Simulation summary

According to r²SCAN, TaNbRu$_{2}$Cu$_{4}$ [#25] (+2% [001] uniaxial strain, lateral dimensions fixed) has a density of states within about 0.2 eV of the Fermi level of 0.668 states/eV per atom, an energy relative to the unstrained cell of 3.912 meV/atom and a uniaxial stress, positive in tension of 4.704 GPa.

At the vdW-DF-cx level, TiCr2NbO8 [C222] shows a density of states within about 0.4 eV of the Fermi level of 0.285 states/eV per atom, a spin polarisation near the Fermi level of 98.83 % and a largest spin moment on one atom of 2.345 μB.

At the r2SCAN-L level, Pb7SnSe8 [Fm-3m] (+1% biaxial strain in the (001) plane, other dimensions held) shows an energy relative to the unstrained cell of 2.334 meV/atom and a mean in-plane stress, positive in tension of 1.282 GPa.

At the HSE06 level, Hg$_{3}$Zn$_{2}$Se$_{5}$ [#8] (+1% [100] uniaxial strain) shows a computed smallest direct gap of 0.604 eV.

According to GGA-PBEsol, GaAl$_{4}$PAs$_{4}$ [#160] (+2.25% shear deformation between [1-100] and [11-20]) has a hole mass (harmonic mean over directions) of 0.216 m_e, an energy relative to the unstrained cell of 1.608 meV/atom and a shear stress of 1.020 GPa.

At the r²SCAN level, Ag4Sn3Se8 [R-3m] (-1.6% biaxial strain in the (11-20) plane) shows a volume of 24.6 Å³/atom.

According to DD-RSH-CAM, Rb2LiAsF6 [Fm-3m] has a computed band gap of 8.58 eV.

At the HISS level, Ca$_{2}$ZrSnO$_{6}$ [#25] (lattice parameters set to Pb$_{2}$ZrSnO$_{6}$ values) shows a computed band gap of 5.56 eV.

At the EAM (force field) level, Co3Pd5 [Pmm2] shows a shear modulus (Hill average) of 45.83 GPa, a Young's modulus (Hill average) of 126.8 GPa, a Poisson's ratio (Hill average) of 0.383, a longitudinal speed of sound in a polycrystal of 4.729 km/s, a transverse speed of sound in a polycrystal of 2.060 km/s and an elastic Debye temperature of 290.0 K.

At the LDA level, Li2RhGa [F-43m] shows a lowest optical phonon at the zone centre (negative if imaginary) of 192.8 cm⁻¹.

At the optB88-vdW level, CsCl-type InLa shows an elastic constant C44 of 35.51 GPa, a Poisson's ratio (Hill average) of 0.335, a longitudinal speed of sound in a polycrystal of 3.369 km/s, a transverse speed of sound in a polycrystal of 1.680 km/s and an elastic Debye temperature of 178.6 K.

According to r²SCAN, Hf$_{2}$Ni$_{4}$ZnGa [#164] (+1.6% [1-100] uniaxial strain) has a lattice constant a of 4.079 Å, a lattice constant c of 7.916 Å, a density of 10.71 g/cm³, a mean distance to the nearest neighbour of 2.486 Å, a shortest distance from Ga to its first shell of neighbours of 2.431 Å and a longest distance from Ga to its first shell of neighbours of 2.458 Å.